DFT results

DFT-r2SCAN run on Al (Fm-3m), Ga migration by the vacancy mechanism, on Al's site, paired with a vacancy of Al (remark: this method missed its lab check on differences between solutes) finished: activation energy of diffusion with equilibrium vacancies = 1.42 eV, activation energy of diffusion at a fixed vacancy concentration = 0.68 eV